DFT results

Q: What does r2SCAN with HSE06 band edges + a polaron self-interaction correction give for a Zn-for-Al substitution in α-aluminium fluoride in R-3c, #167 (remark: this method missed its lab check on levels)?
A: The zero-phonon energy for electron capture at a centre of charge 0 is 6.38 eV, the reorganisation energy λ for electron capture by a centre of charge 0 is 1.57 eV, the mean phonon energy ħω for electron capture at q = 0 is 84 meV, the Huang–Rhys factor (lower bound) for electron capture in the 0 charge state is 18.7, the classical electron capture barrier for charge state 0 is 3.68 eV and the photoluminescence linewidth at 300 K for recombination of a conduction-band electron with the defect in charge state 0 is 0.89 eV.